{"formula": "tetragonal P₂O₂Se", "sg": "I4/mmm, #139", "xc": "DFT-PBEsol", "volume [Å³/atom]": 12.2}
{"formula": "trigonal TaNbAs₂", "sg": "P3m1, #156", "xc": "DFT-PBEsol", "volume [Å³/atom]": 18.1}